Computed values

With PBEsol, we obtain for a 2D sheet of tungsten molybdenum telluride WMoTe4 an ionization potential of 4.86 eV.